Calculated properties

Compound; Space group; Case; Functional; Remark; Result
CdHg2Zn5S8; P3m1; Cl substituting for S (site 5 of 8), 1 in 24; HSE06; doubtful: it includes the strain energy of another functional's geometry; energy of substitution 1.14 eV
ZrPdSb (zirconium palladium antimonide); Pnma, orthorhombic; -; r2SCAN+SOC; -; average DOS within approximately ±0.4 eV of the Fermi level 0.463 states/eV per atom